Computed values

1. NaDyS2 (R-3m), at 300 K: r2SCAN frequency below which heat is carried in 100 nm grains (50%) 78 cm-1, frequency below which heat is carried in 100 nm grains (90%) 156 cm-1
2. Y2Mn3Sb3O14 (C2/m): r²SCAN+U (remark: has imaginary modes; without LO-TO splitting) highest zone-center phonon 810 cm-1
3. Cd2OSe (I-42d, No. 122), valence-band holes: r²SCAN + spin-orbit coupling (remark: The undoped crystal's own electrons and holes change the coefficient by 10 μV/K or more up to 10¹⁸ per cm³ at 300 K, up to 10¹⁹ at 600 K and up to 10²⁰ at 900 K, and the second set's often at heavier doping and lower temperature too. Those values, of which some even have their sign reversed, hang on the gap, and on giving electrons and holes the same relaxation time. r2SCAN usually makes a gap too narrow. HSE06 gives these bands a gap of 0.81 eV) Seebeck coefficient at 900 K (doping 1e+18 per cm³) -146 μV/K, Seebeck coefficient at 900 K (doping 1e+19 per cm³) -106 μV/K, Seebeck coefficient at 900 K (doping 1e+20 per cm³) 282 μV/K, Seebeck coefficient at 900 K (doping 1e+21 per cm³) 185 μV/K
4. SnPd2O6 (C2/m, No. 12): r²SCAN and r²SCAN+rVV10 electronic permittivity 7.26, ionic permittivity 4.43, refractive index 2.69, birefringence 1.141, reflectance below the gap 0.210, electronic polarisability 17.1 Å³ per formula unit